Computed values

We ran a mean-field microkinetic model on rev-vdW-DF2 (worse than guessing on published processes) on thermal ALD of Ir on Ir(211) from IrCp(CO)2, then H2 (doses: 10 Pa for 2 s then 100 Pa for 10 s, with 5 s purges) (remark: this model missed its lab check; every site acts as a step edge in the model; the precursor already loosens a ligand as it lands; the model has no sink for the precursor's carbon, so any that stays limits growth; by-products leave only because the model's crowding weakens their binding; self-limited growth; not yet steady) and found that its net per-cycle Ir growth at 200 °C is 0.42 atoms/nm².